First-principles data

formula & system & method & remark & result \\
\hline
pristine Mo(110) & reaction Ru(EtCp)(NC4H4) → Ru(EtCp)* + NC4H4* (Ru(EtCp)(NC4H4) = (ethylcyclopentadienyl)(pyrrolyl)ruthenium), simulation cell cross-section 1.12 nm² & RPBE//r2SCAN+rVV10 & r2SCAN+rVV10 missed its lab check on barriers; a higher saddle may lie on the way & transition-state energy relative to the separated reactants -1.51 eV \\
tetragonal (P42/nmc) HfO2 & clamped to the polar phase's (001) plane at -1% biaxial strain, in its own lowest orientation & LDA & the same calculation in r2SCAN+rVV10 missed its lab check & direction-averaged clamped-strain static permittivity 50.4; static permittivity normal to the film at fixed strain, with its fourfold axis in the film's plane 71.7; minimum principal static dielectric constant (clamped, constant strain) 17.9; intermediate principal component of the static permittivity tensor (clamped) 61.6; largest principal static dielectric constant at fixed strain 71.7 \\
dehydrated amorphous SiO$_2$ surface exposing strained silicon atoms and bearing 1.4 free OH groups per square nanometer & Br atom (bonded to Hf; one of 4 alike) of intact adsorbed HfBr4, coverage = 0.69/nm2 & HSE06 ΔSCF on r2SCAN+rVV10 geometries & not checked against measurements; one small patch, and a learned potential made the glass; the surface is metastable, as it has a lower form; at best metastable, as a reacted form is lower & Br 3d5/2 binding energy shift relative to Br bonded to Hf in gas-phase HfBr$_4$ -1.06 eV \\
bare CoSi2(111), ending in a Si-Co-Si trilayer & O atom (bonded to N, and to Si of the surface) of intact adsorbed N2O, coverage 0.91 per nm² & r2SCAN on r2SCAN+rVV10 geometries & at best metastable, as a reacted form is lower & ground-state QTAIM charge of O -0.90 e; final-state Bader charge of O, including the core-hole charge -0.59 e; extra electrons in the adsorbate's Bader volumes with the core hole relative to the ground state (overestimate of charge transfer) 0.64 \\